Calculated properties

Ge2SSe (#11), two-dimensional crystal, number of layers: 4 by LDA => E_vac − E_CBM 3.94 eV